amorphous InGaZnO4, O atom (neighbours Ga at 1.86 Å (which has 5 O), Ga at 1.88 Å (4 O), In at 2.31 Å (4 O), In at 2.42 Å (6 O); 3.77 Å from the defect) at an O vacancy (charge 0; the missing O was bonded to 3 In and 1 Zn; nearest metals In at 1.7 Å, Zn at 1.7 Å, In at 2.3 Å, In at 2.6 Å and Ga at 3.6 Å), 1 eV broadening, energy scale calibrated to ZnO's measured peak by LAK with a full core hole on r²SCAN geometries (remark: not checked against measurements; a learned potential made the glass) -> peak cross-section of the O K-edge absorption (1st of 2 peaks) 1.18 Mb, peak cross-section of the O K-edge absorption (2nd of 2 peaks) 0.68 Mb
amorphous In-Ga-Zn oxide (In:Ga:Zn = 1:3:2), O atom (of a hydroxyl; neighbours Ga at 1.99 Å (which has 5 O), Ga at 2.00 Å (4 O), In at 2.44 Å (6 O); H at 0.970 Å; 0.97 Å from the defect) at interstitial H (charge +1; as a hydroxyl; nearest metals Ga at 2.5 Å, Ga at 2.6 Å, In at 2.9 Å, In at 3.3 Å and Zn at 3.5 Å), 1 eV broadening, energy scale calibrated to ZnO's measured peak by LAK with a full core hole on r²SCAN geometries (remark: not checked against measurements; a learned potential made the glass) -> peak cross-section of the O K-edge absorption (1st of 2 peaks) 1.33 Mb, peak cross-section of the O K-edge absorption (2nd of 2 peaks) 0.43 Mb
amorphous form of Ga<sub>2</sub>O<sub>3</sub>, mean spectrum of 32 random O atoms, free of defects, 1 eV spectral broadening, measured ZnO peak used as the energy calibration standard by LAK with a full core hole on r²SCAN geometries (remark: not checked against measurements; a learned potential made the glass) -> peak cross-section of the O K-edge absorption (the only peak) 1.10 Mb
amorphous oxide with a metal composition of In:Ga:Zn = 5:1:3, O atom (neighbours Ga at 1.90 Å (which has 5 O), In at 2.09 Å (6 O), In at 2.14 Å (6 O)), quenched structure 3, no defects, broadening of 1 eV, energy axis shifted so the ZnO peak matches experiment by r²SCAN with half a core hole (remark: not checked against measurements; a learned potential made the glass) -> peak cross-section of the O K-edge absorption (1st of 2 peaks) 1.23 Mb, peak cross-section of the O K-edge absorption (2nd of 2 peaks) 0.68 Mb
amorphous oxide with a metal composition of In:Ga:Zn = 5:1:6, O atom (of a hydroxyl; neighbours Zn at 2.10 Å (which has 4 O), In at 2.25 Å (6 O), In at 2.32 Å (6 O); H at 0.973 Å; 0.97 Å from the defect) at interstitial H (charge +1; as a hydroxyl; nearest metals Zn at 2.3 Å, Zn at 2.5 Å, In at 2.5 Å, In at 2.7 Å and In at 2.9 Å), spectrum broadened by 1 eV, photon energies calibrated using the experimental ZnO peak by r²SCAN with a full core hole (remark: not checked against measurements; a learned potential made the glass) -> peak cross-section of the O K-edge absorption (1st of 2 peaks) 1.35 Mb, peak cross-section of the O K-edge absorption (2nd of 2 peaks) 1.13 Mb
amorphous oxide with a metal composition of In:Ga:Zn = 2:1:2, O atom (neighbours Ga at 1.81 Å (which has 4 O), Ga at 1.85 Å (4 O), Zn at 1.95 Å (4 O)), quenched structure 1, no defects, broadening of 1 eV, energy axis shifted so the ZnO peak matches experiment by r²SCAN with half a core hole (remark: not checked against measurements; a learned potential made the glass) -> peak cross-section of the O K-edge absorption (1st of 2 peaks) 1.20 Mb, peak cross-section of the O K-edge absorption (2nd of 2 peaks) 0.64 Mb
amorphous In-Zn oxide (In:Zn = 1:3), O atom (neighbours Zn at 1.91 Å (which has 4 O), Zn at 2.06 Å (5 O), Zn at 2.08 Å (4 O), In at 2.15 Å (5 O)), defect-free, quenched sample 1, 1 eV broadening, energy scale calibrated to ZnO's measured peak by LAK with a full core hole on r²SCAN geometries (remark: not checked against measurements; a learned potential made the glass) -> peak cross-section of the O K-edge absorption (1st of 3 peaks) 0.83 Mb, peak cross-section of the O K-edge absorption (2nd of 3 peaks) 0.78 Mb, peak cross-section of the O K-edge absorption (3rd of 3 peaks) 0.66 Mb
amorphous In-Ga-Zn oxide (In:Ga:Zn = 10:1:1), O atom (neighbours Zn at 2.02 Å (which has 5 O), In at 2.12 Å (5 O), In at 2.19 Å (6 O), In at 2.23 Å (6 O); 2.54 Å from the defect) at an O vacancy (charge 0; the missing O was bonded to 4 In; nearest metals In at 1.7 Å, In at 2.3 Å, In at 2.6 Å, In at 2.7 Å and Ga at 3.4 Å), 1 eV broadening, energy scale calibrated to ZnO's measured peak by LAK with a full core hole on r²SCAN geometries (remark: not checked against measurements; a learned potential made the glass; it may ionize in a larger cell) -> peak cross-section of the O K-edge absorption (1st of 3 peaks) 0.92 Mb, peak cross-section of the O K-edge absorption (2nd of 3 peaks) 0.63 Mb, peak cross-section of the O K-edge absorption (3rd of 3 peaks) 0.37 Mb